- the reaction Al(C2H5)Br* → Al(C2H5)* + Br* on Al-terminated Al3Ta(110): optB88-vdW//rev-vdW-DF2 (remark: this method puts whole depositions too far uphill) reaction energy relative to isolated adsorbed species, without coadsorbate interactions 0.40 eV
- the gas-phase dissociation iPrCp → C5H4 (SMILES [C]1C=CC=C1) + iPr, parent molecule: isopropylcyclopentadienyl radical: B2GP-PLYP-D3(BJ)//ωB97X-D3(BJ) (remark: not checked against measurements) bond dissociation energy D_0 4.31 eV